First-principles data

r2SCAN+rVV10 run on hydroxylated bixbyite Y2O3(111) (3.1 bridging OH per nm²) with adsorbed W(CO)6, undissociated, 0.52 molecules/nm² finished: shortest bond from adsorbate O to surface Y = 2.37 Å, shortest bond from adsorbate C to surface O = 1.36 Å, shortest hydrogen bond (O-H···O, from the surface's H to the acceptor) = 2.03 Å, largest change in W-C bond length on adsorption = 0.204 Å, largest change in C-O bond length on adsorption = 0.119 Å